DFT results

At the r2SCAN+rVV10 level, polar orthorhombic (Pca21) HfO2 with Ba on 3.12% of the cation sites and W on 3.12% of the cation sites (stress-free, one quasi-random Hf30BaWO64 cell, uniform polarization reversal with oxygen crossing the cation planes, through Pbcm) (remark: not checked against measurements) shows a polarisation switching barrier of 150.0 meV per formula unit, an energy of the switched state relative to the initial state, with the dopant sites unchanged of 1.0 meV per formula unit and a Psp (half the switching charge along c) of 68.0 μC cm⁻².

At the BEEF-vdW on rev-vdW-DF2 geometries level, an ordered monolayer of the thiol C6H5F9S (R-SH → RS* + H*, R = 1H,1H,2H,2H-perfluorohexyl, H* on a surface anion) on bare rutile TiO2(110) (2.09 molecules/nm², 2 per cell) (remark: this kind of calculation missed its lab check; sensitive to the slab's thickness; such changes were mostly too negative) shows a ΔΦ (vacuum level shift, no band bending) of 0.18 eV.